Calculated properties

crystal  case  theory  remark  energy of the equally strained crystal that it was cut from relative to the bulk monoclinic (P21/c) phase without strain [meV per cation]
freestanding (010)-oriented ZrO2 thin film 6 cation layers thick, cut from the ferroelectric orthorhombic Pca2_1 phase  polarization axis c, +1.5% applied biaxial strain, adsorbate-free  r²SCAN on r²SCAN+rVV10 geometries  not checked against measurements  61.2
a free-standing (101) film of 8 cation layers cut from polar orthorhombic (Pca21) HfO2  polar axis c, at -3% biaxial strain, bare, faces named by its polarization as cut  one-shot HSE06 on r²SCAN+rVV10 orbitals and geometries  not checked against measurements  159.9